Calculated properties

Within r2SCAN meta-GGA, the (11-1) surface of K2Li4Lu4O9 (C2/m) is found to have a surface energy γ of 1.08 J/m2.

the NaCuSi(101) surface (Pnma) was studied in r2SCAN meta-GGA, where its surface energy γ equals 0.55 J/m2.